[hybrid DFT (HSE06)] wurtzite InN [P63mc], Re_In: nearest-neighbour Re–N distance, charge state +4 = 1.81 angstrom, magnitude of the Re displacement from its lattice site for defect charge +4 = 0.01 angstrom
[DFT (r2SCAN)] BN [F-43m], Re on B's site (remark: this charge state isn't settled): nearest-neighbour Re–N distance, charge state -1 = 1.84 angstrom, magnitude of the Re displacement from its lattice site for defect charge -1 = 0.19 angstrom